Simulation summary

Zr3As in I-4 by DFT (PBEsol) → density of states within about 0.4 eV of the Fermi energy 0.854 states/eV per atom